{"compound": "InGa5Te3Se3", "space_group": "Cm", "system": "+2% strain applied along the [010] axis", "method": "rVV10", "lowest optical-branch frequency at the BZ center (negative for an imaginary mode) [1/cm]": 40.47}